DFT results

Task: estimate the DFT (PBEsol) result for tetragonal Hf2RuN3 in I4/mmm.
Answer: formation energy -1.17 eV per atom

Q: What does DFT (PBEsol) give for MgPb2Zn2Se5 in I-4m2?
A: The formation energy is -0.57 eV per atom.

Task: estimate the r2SCAN+D3(BJ) result for tetragonal Zn2SnSiAs4 in I-4 (remark: doubtful: it includes the strain energy of another functional's geometry).
Answer: formation energy -0.25 eV per atom

Q: What does PET-OMat-S (machine-learned potential) give for orthorhombic Fe3Ni3Ga2 in Fmmm (remark: doubtful: it relaxed to a cell whose proportions differ from the given one's by over 8%)?
A: The formation energy is -0.17 eV per atom.

Q: What does SCAN+rVV10 give for tetragonal LaIrGe in I41md (remark: doubtful: it includes the strain energy of another functional's geometry)?
A: The formation energy is -1.00 eV per atom.

Q: What does BEEF-vdW give for hexagonal NaBeAs in P63/mmc?
A: The formation energy is -0.38 eV per atom.

Q: What does PET-MAD-S 1.6 (machine-learned potential) give for Pb2Be4S3Se3 in P3m1?
A: The formation energy is -0.75 eV per atom.

Q: What does RPA@r2SCAN give for Ta2WNbP4 in P-6m2?
A: The formation energy is -0.87 eV per atom.